DFT results

compound & system & functional & remark & ⁶⁷Zn quadrupolar coupling constant C_Q [MHz] \\
\hline
low-density a-InGaZnO$_4$ model with ρ = 5.53 g·cm⁻³ & Zn atom (bonded to 5 O; 2.50 Å from the defect) at an O vacancy (charge +2; the missing O was bonded to 2 In and 2 Zn; nearest metals In at 2.0 Å, Zn at 2.5 Å, In at 2.6 Å, Zn at 3.1 Å and Zn at 3.3 Å) & LAK on r²SCAN geometries & such values missed their lab check; a learned potential made the glass; includes a lasting rearrangement of the glass & -16.7 \\